DFT-PBEsol gives polar orthorhombic (Pca21) HfO2 with Ca on 3.12% of the cation sites and compensating vacancies on 1.56% of the O sites (ε_biax = +2%, (111) film, one Hf31CaO63 SQS, monodomain, axes: 1 long, 3 along P (P = 0 in fluorite)) (remark: not checked against measurements) a d33,f (clamped film, out-of-plane) of -0.26 pm/V.